Q: What does r2SCAN+rVV10 give for a free-standing (101) film of 6 cation layers cut from anatase (I41/amd) TiO2 (2×1 cell, bare, doped with 1 Y for Ti and 1 interstitial H per 39 Å² cell, dopants in the middle layers) (remark: not checked against measurements)?
A: The mean change on doping in the bond vectors of cation layer 1 (counted from the surface, mean of both faces) is 0.03 Å, the mean change on doping in the bond vectors of cation layer 2 (counted from the surface, mean of both faces) is 0.07 Å and the mean change on doping in the bond vectors of cation layer 3 (counted from the surface, mean of both faces) is 0.14 Å.

Task: estimate the r2SCAN+rVV10 result for a free-standing (001) film of 6 cation layers cut from polar orthorhombic (Pca21) Hf0.5Zr0.5O2 (polar axis c, Hf and Zr in alternate planes, 1×2 cell, with 2 × (OH⁻ added on the positive face and H⁺ added on the negative face), doped with 2 Sc for Hf and 1 O vacancy per 53 Å² cell, dopants in the outermost cation layer at the polarization's negative face) (remark: not checked against measurements).
Answer: mean change on doping in the bond vectors of cation layer 1 (counted from the polarization's positive face) 0.01 Å, mean change on doping in the bond vectors of cation layer 2 (counted from the polarization's positive face) 0.01 Å, mean change on doping in the bond vectors of cation layer 3 (counted from the polarization's positive face) 0.02 Å, mean change on doping in the bond vectors of cation layer 4 (counted from the polarization's positive face) 0.06 Å, mean change on doping in the bond vectors of cation layer 5 (counted from the polarization's positive face) 0.19 Å and mean change on doping in the bond vectors of cation layer 6 (counted from the polarization's positive face) 0.40 Å

Task: estimate the r2SCAN+rVV10 result for an unsupported (111) nanosheet comprising 6 cationic layers of orthorhombic Pca21-ZrO2 (polar axis c, with 1 × (OH⁻ added on the positive face and H⁺ added on the negative face), doped with 1 Si for Zr per 46 Å² cell, dopants in the outermost cation layer at the polarization's negative face) (remark: not checked against measurements; includes a lasting rearrangement of the host).
Answer: mean change on doping in the bond vectors of cation layer 1 (counted from the polarization's positive face) 0.01 Å, mean change on doping in the bond vectors of cation layer 2 (counted from the polarization's positive face) 0.00 Å, mean change on doping in the bond vectors of cation layer 3 (counted from the polarization's positive face) 0.01 Å, mean change on doping in the bond vectors of cation layer 4 (counted from the polarization's positive face) 0.03 Å, mean change on doping in the bond vectors of cation layer 5 (counted from the polarization's positive face) 0.08 Å and mean change on doping in the bond vectors of cation layer 6 (counted from the polarization's positive face) 0.50 Å

Task: estimate the r2SCAN+rVV10 result for an unsupported (001) nanosheet comprising 6 cationic layers of orthorhombic Pca21-ZrO2 (polar axis c, 1×2 cell, with 2 × (OH⁻ added on the positive face and H⁺ added on the negative face), doped with 1 Ca for Zr and 1 O vacancy per 53 Å² cell, dopants in the outermost cation layer at the polarization's negative face) (remark: not checked against measurements; includes a lasting rearrangement of the host).
Answer: mean change on doping in the bond vectors of cation layer 1 (counted from the polarization's positive face) 0.00 Å, mean change on doping in the bond vectors of cation layer 2 (counted from the polarization's positive face) 0.01 Å, mean change on doping in the bond vectors of cation layer 3 (counted from the polarization's positive face) 0.02 Å, mean change on doping in the bond vectors of cation layer 4 (counted from the polarization's positive face) 0.07 Å, mean change on doping in the bond vectors of cation layer 5 (counted from the polarization's positive face) 0.30 Å and mean change on doping in the bond vectors of cation layer 6 (counted from the polarization's positive face) 0.50 Å

Q: What does r2SCAN+rVV10 give for a freestanding (-111)-oriented monoclinic Hf0.5Zr0.5O2 (P21/c) thin film with a thickness of 6 cation layers (Hf and Zr in alternate planes, bare, doped with 2 Gd for Hf and 1 O vacancy per 44 Å² cell, dopants in the second cation layer) (remark: not checked against measurements; includes a move of the O vacancy to the surface)?
A: The mean change on doping in the bond vectors of cation layer 1 (counted from the face near the dopants) is 0.80 Å, the mean change on doping in the bond vectors of cation layer 2 (counted from the face near the dopants) is 0.51 Å, the mean change on doping in the bond vectors of cation layer 3 (counted from the face near the dopants) is 0.25 Å, the mean change on doping in the bond vectors of cation layer 4 (counted from the face near the dopants) is 0.12 Å, the mean change on doping in the bond vectors of cation layer 5 (counted from the face near the dopants) is 0.06 Å and the mean change on doping in the bond vectors of cation layer 6 (counted from the face near the dopants) is 0.05 Å.

Q: What does r2SCAN+rVV10 give for an unsupported (111) nanosheet comprising 6 cationic layers of orthorhombic Pca21-Hf0.5Zr0.5O2 (polar axis c, Hf and Zr in alternate planes, 1×2 cell, with 2 × (OH⁻ added on the positive face and H⁺ added on the negative face), doped with 2 Y for Hf and 1 O vacancy per 91 Å² cell, dopants in the middle layers) (remark: not checked against measurements)?
A: The mean change on doping in the bond vectors of cation layer 1 (counted from the polarization's positive face) is 0.02 Å, the mean change on doping in the bond vectors of cation layer 2 (counted from the polarization's positive face) is 0.04 Å, the mean change on doping in the bond vectors of cation layer 3 (counted from the polarization's positive face) is 0.16 Å, the mean change on doping in the bond vectors of cation layer 4 (counted from the polarization's positive face) is 0.19 Å, the mean change on doping in the bond vectors of cation layer 5 (counted from the polarization's positive face) is 0.05 Å and the mean change on doping in the bond vectors of cation layer 6 (counted from the polarization's positive face) is 0.02 Å.

Q: What does r2SCAN+rVV10 give for I41/amd TiO2 (anatase) as a freestanding (101) slab 6 cation layers thick (2×1 cell, bare, doped with 1 N for O and 1 F for O per 39 Å² cell, dopants in the outermost cation layer) (remark: not checked against measurements)?
A: The mean change on doping in the bond vectors of cation layer 1 (counted from the face near the dopants) is 0.10 Å, the mean change on doping in the bond vectors of cation layer 2 (counted from the face near the dopants) is 0.06 Å, the mean change on doping in the bond vectors of cation layer 3 (counted from the face near the dopants) is 0.03 Å, the mean change on doping in the bond vectors of cation layer 4 (counted from the face near the dopants) is 0.01 Å, the mean change on doping in the bond vectors of cation layer 5 (counted from the face near the dopants) is 0.01 Å and the mean change on doping in the bond vectors of cation layer 6 (counted from the face near the dopants) is 0.00 Å.

Task: estimate the r2SCAN+rVV10 result for I41/amd TiO2 (anatase) as a freestanding (101) slab 6 cation layers thick (2×1 cell, bare, doped with 1 Zn for Ti and 1 O vacancy per 39 Å² cell, dopants in the second cation layer) (remark: not checked against measurements).
Answer: mean change on doping in the bond vectors of cation layer 1 (counted from the face near the dopants) 0.28 Å, mean change on doping in the bond vectors of cation layer 2 (counted from the face near the dopants) 0.35 Å, mean change on doping in the bond vectors of cation layer 3 (counted from the face near the dopants) 0.09 Å, mean change on doping in the bond vectors of cation layer 4 (counted from the face near the dopants) 0.04 Å, mean change on doping in the bond vectors of cation layer 5 (counted from the face near the dopants) 0.02 Å and mean change on doping in the bond vectors of cation layer 6 (counted from the face near the dopants) 0.01 Å

Task: estimate the r2SCAN+rVV10 result for a freestanding HfO2 membrane with (101) faces and 6 cation layers, derived from the tetragonal P42/nmc polymorph (indexed on a 3.6 × 3.6 × 5.2 Å cell, bare, doped with 1 La for Hf and 1 F for O per 45 Å² cell, dopants in the middle layers) (remark: not checked against measurements; the doped film is only metastable).
Answer: mean change on doping in the bond vectors of cation layer 1 (counted from the surface, mean of both faces) 0.20 Å, mean change on doping in the bond vectors of cation layer 2 (counted from the surface, mean of both faces) 0.20 Å and mean change on doping in the bond vectors of cation layer 3 (counted from the surface, mean of both faces) 0.21 Å

Task: estimate the r2SCAN+rVV10 result for a freestanding (-111)-oriented monoclinic Hf0.5Zr0.5O2 (P21/c) thin film with a thickness of 6 cation layers (Hf and Zr in alternate planes, with 2 H2O taken up on each face, doped with 2 La for Hf and 1 O vacancy per 44 Å² cell, dopants in the outermost cation layer at the face with the higher vacuum level before doping) (remark: not checked against measurements; includes a lasting rearrangement of the host; sensitive to the arrangement of H).
Answer: mean change on doping in the bond vectors of cation layer 1 (counted from the face with the higher vacuum level before doping) 0.54 Å, mean change on doping in the bond vectors of cation layer 2 (counted from the face with the higher vacuum level before doping) 0.10 Å, mean change on doping in the bond vectors of cation layer 3 (counted from the face with the higher vacuum level before doping) 0.03 Å, mean change on doping in the bond vectors of cation layer 4 (counted from the face with the higher vacuum level before doping) 0.01 Å, mean change on doping in the bond vectors of cation layer 5 (counted from the face with the higher vacuum level before doping) 0.01 Å and mean change on doping in the bond vectors of cation layer 6 (counted from the face with the higher vacuum level before doping) 0.00 Å

Task: estimate the r2SCAN+rVV10 result for an unsupported (111) thin film of fluorite-structured CeO2 (Fm-3m) with 6 cation layers (1×2 cell, bare, doped with 2 Y for Ce and 1 O vacancy per 102 Å² cell, dopants in the outermost cation layer) (remark: not checked against measurements).
Answer: mean change on doping in the bond vectors of cation layer 1 (counted from the face near the dopants) 0.26 Å, mean change on doping in the bond vectors of cation layer 2 (counted from the face near the dopants) 0.07 Å, mean change on doping in the bond vectors of cation layer 3 (counted from the face near the dopants) 0.02 Å, mean change on doping in the bond vectors of cation layer 4 (counted from the face near the dopants) 0.01 Å, mean change on doping in the bond vectors of cation layer 5 (counted from the face near the dopants) 0.00 Å and mean change on doping in the bond vectors of cation layer 6 (counted from the face near the dopants) 0.00 Å

Task: estimate the r2SCAN+rVV10 result for a free-standing β-Ga2O3 (100) slab (C2/m phase) with 6 cation layers (indexed on a 12.2 × 3.0 × 5.8 Å cell, 2×1 cell, bare, doped with 1 Sc for Ga per 35 Å² cell, dopants in the second cation layer) (remark: not checked against measurements).
Answer: mean change on doping in the bond vectors of cation layer 1 (counted from the face near the dopants) 0.03 Å, mean change on doping in the bond vectors of cation layer 2 (counted from the face near the dopants) 0.07 Å, mean change on doping in the bond vectors of cation layer 3 (counted from the face near the dopants) 0.03 Å, mean change on doping in the bond vectors of cation layer 4 (counted from the face near the dopants) 0.01 Å, mean change on doping in the bond vectors of cation layer 5 (counted from the face near the dopants) 0.00 Å and mean change on doping in the bond vectors of cation layer 6 (counted from the face near the dopants) 0.00 Å